Simulation summary

orthorhombic Y₄Pd₃Cu in Pmm2, substitutional strontium impurity at the yttrium site (next to 7 Pd), on 1 of 16 sublattice sites; DFT (r2SCAN); lattice constant a: 3.794 Å; lattice constant b: 4.502 Å; lattice constant c: 10.52 Å; mean distance from the doped site to its 7 nearest neighbours: 3.114 Å; change in volume per atom: 1.185 %
tetragonal Hf₃Cu₅ in P4/mmm; DFT (r2SCAN); lattice constant a: 3.227 Å; lattice constant c: 11.71 Å; density: 11.62 g/cm³; mean distance to the nearest neighbour: 2.665 Å; mean distance from Hf to its 9 nearest neighbours: 2.755 Å
tetragonal Ta₂W₂Ru in I4/mmm; DFT (r2SCAN); lattice constant a: 3.184 Å; lattice constant c: 16.00 Å
monoclinic Sc₃In₂AlN₆ in P2/m, substitutional carbon impurity at the nitrogen site (next to 4 In and 2 Sc), 16.7% C-doped; DFT (r2SCAN); lattice constant a: 5.565 Å; lattice constant b: 3.152 Å; lattice constant c: 7.884 Å; mean distance from the doped site to its 6 nearest neighbours: 2.312 Å; change in volume per atom: 1.907 %
Ti5Mo2C7 in R-3m; DFT (r2SCAN); lattice constant a: 3.057 Å; lattice constant c: 52.80 Å
tetragonal Fe₂PdB₂ in P4/mbm; DFT (r2SCAN); lattice constant a: 5.642 Å; lattice constant c: 3.055 Å; density: 8.187 g/cm³; mean distance to the nearest neighbour: 2.055 Å; mean distance from Pd to its 4 nearest neighbours: 2.279 Å
monoclinic LaSe₂ (lanthanum diselenide) in C2/m, substitutional sulfur impurity at the selenium site (next to 4 La and 1 Se), on 1 of 16 sublattice sites; DFT (r2SCAN); lattice constant a: 8.358 Å; lattice constant b: 5.374 Å; lattice constant c: 7.997 Å; mean distance from the doped site to its 5 nearest neighbours: 3.001 Å; change in volume per atom: -0.802 %
monoclinic Cs₂TlSb in P2₁/m, substitutional indium impurity at the thallium site, 25% In-doped; hybrid DFT (HSE06); lattice constant a: 7.878 Å; lattice constant b: 4.761 Å; lattice constant c: 11.31 Å; mean distance from the doped site to its 2 nearest neighbours: 2.937 Å; change in volume per atom: -0.302 %